DFT results

Task: estimate the GFN1-xTB (tight binding) result for TaW3S4Se4 (P3m1).
Answer: average DOS within approximately ±0.4 eV of the Fermi level 0.262 states/eV per atom

Q: What does WC give for TaReTe₄ (P3̄m1) (under 6 GPa)?
A: The average DOS within approximately ±0.4 eV of the Fermi level is 0.778 states/eV per atom.

Q: What does DFT (PBE) give for HfZrTi₂Se₈ (Pmm2) (biaxially strained by -2% in the (001) plane) (remark: doubtful: the average over energy may be far from the value at the Fermi level itself, and can even change the other way)?
A: The average DOS within approximately ±0.4 eV of the Fermi level is 0.349 states/eV per atom.

Task: estimate the PBE+D3(BJ) result for Mg₁₀TlAl (C2).
Answer: average DOS within approximately ±0.4 eV of the Fermi level 0.352 states/eV per atom

Q: What does DFT-LDA give for NbMo2ReS8 (P-6m2)?
A: The average DOS within approximately ±0.4 eV of the Fermi level is 0.393 states/eV per atom and the maximum atom-resolved spin moment is 0.000 Bohr magnetons.

Q: What does r2SCAN meta-GGA give for NaCdC₁₂ (P6/mmm)?
A: The average DOS within approximately ±0.4 eV of the Fermi level is 0.144 states/eV per atom.

Q: What does PBE+D3(BJ) give for Mo₂Re₂S₅Se₃ (Cm) (biaxially strained by +2.4% in the (100) plane)?
A: The average DOS within approximately ±0.4 eV of the Fermi level is 0.496 states/eV per atom, the elastic strain energy is 10.59 meV per atom and the average in-plane stress (tensile positive) is 3.692 GPa.

Q: What does DFT-LDA give for NiCu₇In₄ (P3̄m1) (under 12 GPa)?
A: The average DOS within approximately ±0.4 eV of the Fermi level is 0.246 states/eV per atom.